Compound; Symmetry; Functional; Remark; ΔE_mix vs. R-3m HoCsSe2 and R-3m YCsSe2 [meV/atom]
YHo2Cs3Se6; C2/m; DFT (r2SCAN); "not the ground state; doubtful: it includes the strain energy of another functional's geometry"; 7.177